Simulation summary

Q: What does TASK give for V_O with added H near the a-HfO2/a-SiO2 interface (1.2 Å from interface 1 on the amorphous HfO2 side) (remark: one site in one model; a metastable level in HSE06; the same calculation in HSE06 missed its lab check)?
A: The trap energy E_T − E_V for the +1/0 transition, with respect to the a-HfO2 valence band is 4.26 eV.